Simulation summary

At the r2SCAN+rVV10 level, monoclinic IrBr3Cl (space group Cc, #9) shows a states at the Fermi level of 0.37 per eV per atom. According to DFT (r2SCAN), tetragonal Ag4Zn4In (space group I4/mmm, #139) has a states at the Fermi level of 0.25 per eV per atom. According to DFT (r2SCAN), monoclinic Sc4NS (space group C2/m, #12) has a states at the Fermi level of 0.35 per eV per atom. According to DFT (r2SCAN), tetragonal ZrPdAl2 (space group P4/mmm, #123) has a states at the Fermi level of 0.31 per eV per atom.